{"compound": "RuTi", "space_group": "Pm3̄m, no. 221", "system": "migration of the Cl interstitial, at the highest saddle for diffusion in three dimensions, Cl next to 3 Ru and 2 Ti", "method": "DFT-r2SCAN", "vibrational quantum of Cl for the lower of two modes orthogonal to the reaction coordinate (rigid host) [meV]": 57, "energy ħω of the higher of the two Cl modes transverse to the diffusion path (frozen lattice) [meV]": 60}
{"compound": "amorphous indium gallium oxide with an atomic In:Ga ratio of 1:5", "system": "O atom (neighbours Ga at 1.84 Å (which has 4 O), Ga at 1.89 Å (4 O), In at 2.20 Å (5 O); 2.44 Å from the defect) at an O vacancy (charge +2; the missing O was bonded to 3 Ga; nearest metals Ga at 2.1 Å, Ga at 2.6 Å, Ga at 2.7 Å, Ga at 3.1 Å and Ga at 3.4 Å), 1 eV broadening, energy scale calibrated to ZnO's measured peak", "method": "r2SCAN with a full core hole", "remark": "such values missed their lab check; a learned potential made the glass; includes a lasting rearrangement of the glass", "O K-edge XANES onset energy at σ = 0.25 Mb [eV]": 532.54, "O K-edge absorption centroid position in the 528–548 eV window [eV]": 538.45, "X-ray absorption peak energy Ep (O K edge, 1st of 3 peaks) [eV]": 533.9, "O K-edge absorption peak energy (2nd of 3 peaks) [eV]": 536.6, "E_peak (O K-edge absorption, peak 3 of 3) [eV]": 547.0}
{"compound": "α-Al2O3", "space_group": "R-3c", "system": "Ca on Al's site, charge +2, spin 3/2, about C3 symmetry, nucleus: O with 4 Al at 1.85 to 1.99 Å, 2.65 Å from the atom with the most spin, mean of 3 alike", "method": "DFT-HSE06", "remark": "the ground state is unsure", "¹⁷O isotropic hyperfine coupling constant [MHz]": -0.89, "¹⁷O anisotropic hfi parameter (A∥ − a)/2 [MHz]": -1.31, "electric quadrupole interaction constant eQV_zz/h of O-17 [MHz]": 2.15, "asymmetry of the EFG tensor": 0.55, "atomic spin population (Voronoi partitioning) [electrons]": 0.020, "site-projected net spin of p character (PAW sphere) [electrons]": 0.018}
{"compound": "dimer-reconstructed Si(100)-(2×1) surface with each dimer atom capped by one F", "system": "etch step (*Si)SiF3 + Cl(g) → *Si• + SiClF3(g) (Cl• breaking the last Si-Si back bond; once the site has reacted with 2 F2), 1.18 nm² cell", "method": "HSE06-D3(BJ)//r2SCAN+rVV10", "remark": "this method missed its lab check on barriers; a barrierless path may exist; its electronic state is in doubt; semilocal DFT tends to lower or remove radicals' barriers", "Ea from the adsorbed state [eV]": 0.39, "reverse activation energy from the adsorbed products [eV]": 3.06, "overall barrier height with desorption, max(Ej − Ei) for state j after state i [eV]": 0.44}
{"compound": "tantalum nitride (TaN)", "space_group": "Fm3̄m, no. 225", "system": "isolated [110] wire in vacuum, 0.42 nm in diameter,, 4 atoms per repeat, as Ta2N2", "method": "RPBE on rescaled r2SCAN geometries", "remark": "another spin state competes", "N(EF) [states/(eV atom)]": 0.405}
{"compound": "Mo substituting for Cu at the (112)[1-10] symmetric tilt grain boundary in θ-CuAl2", "system": "one solute atom per 0.83 nm²", "method": "DFT-PBEsol", "remark": "not checked against measurements; the fracture surfaces are metastable", "ΔW_sep per solute atom (Rice-Wang), as-cleaved solute site, negative for embrittlement [eV]": 0.98}
{"compound": "regular O atom near the interface of Al2O3 on As-terminated In0.5Ga0.5As(001)", "system": "1.5 Å into the amorphous Al2O3 from interface 1, the upper As-terminated (001) face of In0.5Ga0.5As against Al2O3, total charge +1, reaction: H in a bond of the channel → H on the interface's O", "method": "HISS", "remark": "one path at one site in one model; an end point may not be fully relaxed; the path dips below its start; the reactants have a lower arrangement; not checked against measurements", "reaction energy (negative = exothermic) [eV]": -0.47}
{"compound": "α-cristobalite SiO₂(101) with a surface NH₂ density of 4.9 nm⁻²", "system": "etch step (*O)3Si(NH2) + HF(g) + HF(g) → (*O)3SiF + HF(g) + NH3(g) (HF replacing NH2, with a second HF as the proton's relay), 1.63 nm² cell", "method": "HSE06-D3(BJ)//r2SCAN+rVV10 with a CCSD(T) cluster correction", "remark": "not checked against measurements; the surface is metastable, as it has a lower form", "combined adsorption energy E_ads of both molecules in the pre-reaction complex (negative if favourable) [eV]": -1.28, "ΔE_rxn with reactants and products at infinite separation [eV]": -0.68, "ΔE (separated reactants → adsorbed products) [eV]": -1.45, "total desorption energy of the two gaseous products [eV]": 0.77}